DFT results

amorphous In-Ga-Zn oxide (In:Ga:Zn = 3:2:1), O atom (bonded to 1 In and 2 Ga; 2.81 Å from the defect) at an O vacancy with one H 2.8 Å away (charge -1; as H on metal; the missing O was bonded to 4 In; the metals nearest to the vacant site are In at 1.7 Å, In at 2.0 Å, In at 2.2 Å, In at 2.4 Å and Ga at 3.4 Å) | r2SCAN meta-GGA (remark: such values missed their lab check; a learned potential made the glass; it may ionize in a larger cell; metals trap two of the electrons, and in HSE06 such forms are almost never as stable as charge +1) | NQCC C_Q for ¹⁷O 4.91 MHz | electric field gradient asymmetry parameter 0.51
non-crystalline In–Ga–Zn oxide with [In]:[Ga]:[Zn] = 1:4:1, O atom (bonded to 2 Ga and 1 Zn; 3.34 Å from the defect) at an O vacancy (charge 0; the missing O was bonded to 1 In, 1 Ga and 2 Zn; nearest metals Zn at 1.7 Å, In at 1.7 Å, Zn at 1.8 Å, Ga at 2.4 Å and Ga at 3.6 Å) | r2SCAN meta-GGA (remark: such values missed their lab check; a learned potential made the glass; the sign means little, as η is near 1) | NQCC C_Q for ¹⁷O -3.65 MHz | electric field gradient asymmetry parameter 0.92